Computed values

DFT (PBEsol) predicts that a contact between two silicon-terminated (111) faces of fluorite-phase CoSi₂ with 8.2 hydrogen atoms per square nanometer in between (stack given from the bottom upwards, close-packed rows parallel, two leads in alignment) (remark: the same calculation in r2SCAN missed its lab check; an idealized interface) has a work of separation W_sep at the weakest plane of 2.58 J m⁻².
DFT (PBEsol) predicts that [11̄00]-tilt (112̄7) symmetric grain boundary in hexagonal close-packed zirconium (remark: not checked against measurements; may depend on the cell's size; the boundary is a wide layer) has a work of separation, W_sep of 3.26 J m⁻².
r2SCAN meta-GGA predicts that the Σ41 (443)[1-10] symmetric tilt grain boundary in bcc Ta (remark: not checked against measurements; may depend on the cell's size) has a work of separation, W_sep of 4.41 J m⁻².
r2SCAN meta-GGA gives hcp Ru(101̄0) / 6.9 O atoms nm⁻² / hcp Ru(101̄0) (stack order bottom → top, close-packed rows ∥) (remark: this method missed its lab check; an idealized interface; the parted faces rebuild) a work of separation W_sep at the weakest plane of 4.02 J m⁻².
RPBE gives the Σ = 99 (771) symmetric [11̄0] tilt boundary in fcc Al (remark: not checked against measurements) a work of separation, W_sep of 1.47 J m⁻².
r2SCAN meta-GGA predicts that the Σ13 (510)[001] symmetric tilt grain boundary in diamond-cubic Ge (remark: not checked against measurements; may depend on the cell's size) has a work of separation, W_sep of 1.75 J m⁻².
RPBE predicts that the Mo-terminated A15 Mo3Si(001) / 7 Cl atoms per nm² / Mo2Si-terminated A15 Mo3Si(001) junction (stack order bottom → top, close-packed rows ∥) (remark: the same calculation in r2SCAN missed its lab check; an idealized interface; a lower structure may exist) has a work of separation W_sep at the weakest plane of 0.93 J m⁻².
r2SCAN meta-GGA gives the (109)[010] symmetric tilt grain boundary in C11b MoSi2 (remark: not checked against measurements) a work of separation, W_sep of 3.65 J m⁻².
r2SCAN meta-GGA predicts that the Σ29 (423)[11-2] symmetric tilt grain boundary in diamond-cubic Si (remark: not checked against measurements) has a work of separation, W_sep of 2.48 J m⁻².
RPBE gives the Σ31 (7-32)[11-2] symmetric tilt grain boundary in CsCl-type RhAl (remark: not checked against measurements) a work of separation, W_sep of 2.59 J m⁻².
RPBE gives the bcc W(110) / 12.3 Si atoms per nm² / bcc W(110) junction (listed from the bottom up, close-packed rows parallel) (remark: the same calculation in r2SCAN missed its lab check; an idealized interface) a work of separation W_sep at the weakest plane of 3.23 J m⁻².
r2SCAN meta-GGA predicts that the (50-52) twin boundary in WC-type WC (remark: not checked against measurements) has a work of separation, W_sep of 4.35 J m⁻².
RPBE gives the fcc Ir(111)/Ir(111) interface with 3.5 × 10¹⁴ F atoms/cm² between the two sides (stack given from the bottom upwards, close-packed rows parallel, two leads in alignment) (remark: the same calculation in r2SCAN missed its lab check; an idealized interface) a work of separation W_sep at the weakest plane of 2.86 J m⁻².
r2SCAN meta-GGA gives a Σ17 symmetric tilt grain boundary with boundary plane (334) and tilt axis [11̄0] in NiAl (CsCl structure) (remark: not checked against measurements; the cut leaves faces that lie above the crystal's plain ones) a work of separation, W_sep of 3.58 J m⁻².
r2SCAN meta-GGA predicts that the hcp Ru(0001) / 7.3 C atoms per nm² / CsCl-type NiAl(110) junction (listed from the bottom up, matched at 13:7 surface cells, strained by up to 1.1%, close-packed rows parallel) (remark: this method missed its lab check; an idealized interface; the parted faces rebuild; a lower structure may exist) has a work of separation W_sep at the weakest plane of 3.49 J m⁻².
r2SCAN meta-GGA predicts that [11̄00]-tilt (112̄4) symmetric grain boundary in hexagonal close-packed titanium (remark: not checked against measurements; r2SCAN puts another bulk phase lower; the work of separation may be too high; may not be converged; may depend on the cell's size; the boundary is a wide layer) has a work of separation, W_sep of 3.77 J m⁻².
DFT (PBEsol) gives the Σ3(774)/(558)[11̄0] asymmetric tilt boundary of body-centered cubic niobium (remark: not checked against measurements; the work of separation may be too high; may not be converged; may depend on the cell's size) a work of separation, W_sep of 3.98 J m⁻².
RPBE predicts that the Σ73 (661)[1-10] symmetric tilt grain boundary in fcc Cu (remark: not checked against measurements) has a work of separation, W_sep of 2.13 J m⁻².
DFT (PBEsol) predicts that the Σ5 (210) twin boundary in B20 CoSi (remark: not checked against measurements) has a work of separation, W_sep of 3.78 J m⁻².
RPBE gives the (0001)-oriented TaSi₂–O–TaSi₂ sandwich with C40-structure leads and 3.4 interlayer atoms per nm² (stack order bottom → top, close-packed rows ∥) (remark: the same calculation in r2SCAN missed its lab check; an idealized interface; the parted faces rebuild) a work of separation W_sep at the weakest plane of 2.37 J m⁻².
DFT (PBEsol) predicts that the Σ21 (111) twist grain boundary in fcc Rh (remark: not checked against measurements) has a work of separation, W_sep of 4.19 J m⁻².
DFT (PBEsol) gives the (112̄2) twin boundary in TaN of WC structure type (remark: not checked against measurements) a work of separation, W_sep of 3.98 J m⁻².
r2SCAN meta-GGA predicts that the Σ29 (520)[001] symmetric tilt grain boundary in fcc Au (remark: not checked against measurements; may depend on the cell's size) has a work of separation, W_sep of 1.69 J m⁻².
DFT (PBEsol) gives the Σ13 [1̄11](431) symmetric tilt boundary in CsCl-type RuAl (remark: not checked against measurements) a work of separation, W_sep of 3.93 J m⁻².